Computed values

hybrid DFT (HSE06) predicts that a monoclinic W₅Ag₂(110) slab (C2/m) (4.4 Å thin film) has a WF of 4.37 eV.

hybrid DFT (HSE06) gives orthorhombic Ti₂N₂S (Cmc2₁) a ΔHf of -1.39 eV/atom.

hybrid DFT (HSE06) gives D024 ZrPt₃ (remark: doubtful: it includes the strain energy of another functional's geometry) a ΔHf of -1.24 eV/atom. Measurements on it find a formation enthalpy of -552 kJ/mol (298 K).

DFT (PBEsol) gives the (10-11) surface of HfCu2 (P6/mmm) (20.1 Å film) a γ_surf of 1.89 J m-2.

MS-PBEl gives a L12 TaIr₃(311) slab (3.5 Å thin film) (remark: doubtful: it includes the strain energy of another functional's geometry) a γ_surf of 3.50 J m-2.

r²SCAN+rVV10 gives hafnium replacing thallium in monoclinic Na₂TlFeO₄ (P2/m) (on 1 of 4 sublattice sites) a calculated max. energy gap near EF of 1.230 eV and a calculated energy gap between occupied and unoccupied states of 0.000 eV.

HSE06+BSE gives monoclinic KCdFCl₂ (P2₁/m) a lowest direct exciton binding energy of 1.204 eV, a lowest bright exciton energy of 4.582 eV and a refractive index at 589 nm including excitonic effects of 1.749.

DFT (LDA) predicts that a trigonal Pt₈Ag(101̄0) slab (P3̄1m) (8.3 Å thin film) has a DOS within ~0.2 eV of EF of 1.776 states/eV per atom.

r²SCAN+D3(BJ)-ATM predicts that silicon replacing titanium in Ti₂AlC MAX phase (P6₃/mmc) (on 1 of 16 sublattice sites) has a DOS within ~0.4 eV of EF of 0.369 states/eV per atom.

DFT (PBEsol) gives triclinic In₂SbAsS₆Se₂ (P1) an alloy formation enthalpy from the P1 parent compounds InAsS₃Se and InSbS₃Se of 2.218 meV atom⁻¹.

DFT (r2SCAN) gives a neutral vacant platinum site in hexagonal CaPt₃Al₂ (P6/mmm) (36-atom supercell) a DOS within ~0.4 eV of EF of 0.294 states/eV per atom.

hybrid DFT (HSE06) gives cubic CaPtSi (P2₁3) a DOS within ~0.4 eV of EF of 0.196 states/eV per atom.

DFT (LDA) predicts that sulfur replacing chlorine in a sheet of CaZnAsCl (on 1 of 8 sublattice sites) (remark: doubtful: it includes the strain energy of another functional's geometry) has a ΔE_sub of 2.26 eV.

PET-OMAD-S (machine-learned potential) predicts that tetragonal Rh₃BSn (I4/mcm) has an elastic modulus C44 of 42.28 GPa, a Poisson's ratio (Hill) of 0.371, an isotropic aggregate VP of 5.206 km/s, a transverse wave speed cT in a polycrystalline solid of 2.354 km/s and a Debye temperature (elastic) of 330.5 K.

PET-OMat-S (machine-learned potential) gives triclinic AlGa₇P₄As₄ (P1̄) a ΔHf of -0.01 eV/atom.

DFT (PBEsol) gives a monoclinic LaCoAl(010) slab (C2/m) (6.6 Å thin film) a γ_surf of 1.39 J m-2.

PET-OMAD-S (machine-learned potential) gives a tetragonal LaRhGa₃(100) slab (I4mm) (6.4 Å thin film) a γ_surf of 1.08 J m-2.

DFT (r2SCAN) predicts that a (010)-oriented film of Zr₂ZnAl (film thickness ~8 Å, plane indexed on the ordered lattice, Mg replacing the outermost Al atoms) has a DOS within ~0.2 eV of EF of 1.068 states/eV per atom.

r²SCAN+SOC predicts that phosphorus replacing nitrogen (next to 3 Ta and 3 Ti) in trigonal Ti₂TaW₂N₅ (P3m1) (on 1 of 20 sublattice sites) (remark: doubtful: it includes the strain energy of another functional's geometry) has a ΔE_sub of 3.48 eV.

r²SCAN+rVV10 predicts that a neutral Al vacancy (next to 1 Al) in Ca5Al4 (C2/m) (36-atom cell, Al-rich) (remark: doubtful: it includes the strain energy of another functional's geometry) has a defect formation energy of 0.85 eV.

PET-OMAD-S (machine-learned potential) gives tetragonal Y₄Sc₃ (I4/mmm) a volume of 27.6 Å³ per atom.

r²SCAN+D4 gives monoclinic Be₆Cd₂Zn₄Te₁₁Br (Cm) (closely spaced impurity pair) (remark: doubtful) a M_tot per cell of 0.222 μB and a highest spin moment of any atom of 0.049 μB.

PBEsol+DMFT gives tetragonal Cr₃Al₄ (I4/mmm) a largest paramagnetic-state d-shell local moment at long times of 1.848 μB and a max. d-shell μ_inst of 2.588 μB.

r²SCAN+D3(BJ) predicts that a neutral phosphorus-on-gallium antisite (4-fold site) in monoclinic Ga₂Al₄N₃P₃ (Cm) (vs. pure elements, 24 atoms/cell) has a defect formation energy of 2.36 eV.